Ru(cyclo[CH2CHCHCHCHCH])(PhEt) adsorbed on Ru(0001), PhEt: ethylbenzene by RPBE//rev-vdW-DF2 (remark: the same calculation in rev-vdW-DF2 missed its lab check) → ΔEf (vs. Ru(s), CH4(g), H2(g)) 16.86 eV
non-crystalline In2O3, O atom (neighbours In at 2.07 Å (which has 5 O), In at 2.08 Å (6 O), In at 2.10 Å (5 O); 2.94 Å from the defect) at an O vacancy (charge +2; the missing O was bonded to 3 In; nearest metals In at 2.4 Å, In at 2.6 Å, In at 2.8 Å, In at 3.8 Å and In at 3.9 Å) by r2SCAN with a full core hole (remark: such values missed their lab check; a learned potential made the glass) → O K-edge absorption onset shift relative to the same atom without the defect -0.23 eV, O K-edge XAS centroid shift vs. the same atom in the defect-free structure -0.05 eV
non-crystalline InGaZnO4, 12 O atoms (those within 4 Å of the defect) at an O vacancy (charge +2; the missing O was bonded to 2 Ga and 1 Zn; nearest metals Ga at 2.1 Å, Zn at 2.2 Å, Ga at 2.6 Å, Zn at 3.0 Å and In at 3.2 Å) by r2SCAN meta-GGA (remark: not checked against measurements; a learned potential made the glass; without the cell's charged background, about 0.2 eV higher per unit of positive charge) → average initial-state O 1s core-level binding energy shift relative to the same atoms in the defect-free structure 0.33 eV
Mo5Si3 (pentamolybdenum trisilicide) in I4/mcm, (1 1 0) face, outer planes as cut: Mo2/Si/Mo2/Si2 at depths of 0.0/0.9/1.0/2.1 Å, axes: 9.7 × 9.7 × 4.9 Å by optB88-vdW//rev-vdW-DF2 (remark: not checked against measurements) → E_surf (at mid-range chemical potentials) 3.1 J m-2